Simulation summary

Calculations on the band of the bend of OH bonded to Si (the higher in wavenumber of 2 such; one mode per cell) at the reacting site after the step O-H* + SiMe3(OEt) → O-SiMe2(OEt)* + CH4 on Q³ α-cristobalite SiO$_{2}$(101) surface (4.9 SiOH nm⁻²) (simulation cell of 1.6 nm²) with DFT-PBEsol (remark: not checked against measurements; the product may have lower forms; rough, from few k-points) yield a sum of the two in-plane components of the infrared intensity per cell of 86 km/mol.